Simulation summary

## α-quartz SiO2 in P3221, Al on Si's site, charge 0, spin 1/2, about C1 symmetry, nucleus: O with 1 Si at 1.60 Å and 1 Al at 1.71 Å, 2.67 Å from the atom with the most spin
HSE06 results
remark: HSE06, which gave the structure, may spread the hole too far
¹⁷O isotropic hyperfine coupling constant: -17.0 MHz
¹⁷O anisotropic HFCC A_aniso (A∥ = A_iso + 2A_aniso): -22.0 MHz
integrated spin magnetization in the atom's Voronoi volume: 0.131 electrons
net s-electron spin within the atom's projector augmented-wave sphere: 0.003 electrons
p-projected spin magnetization within the atom's PAW sphere: 0.114 electrons

## monoclinic HfO₂, substitutional Ru on the Hf site, charge -3, spin 1/2, about C1 symmetry, nucleus: O with 3 Hf at 2.04 to 2.15 Å, 3.13 Å from the atom with the most spin
DD-PBE0 on HSE06 geometries results
remark: this charge is never the stable one
¹⁷O isotropic hyperfine coupling constant: -9.84 MHz
¹⁷O anisotropic HFCC A_aniso (A∥ = A_iso + 2A_aniso): -2.25 MHz
C_Q(¹⁷O): 0.95 MHz
integrated spin magnetization in the atom's Voronoi volume: 0.021 electrons